FeNi₅ (Cmmm) was studied in LDA, where its magnetic moment equals 0.9 μB/atom.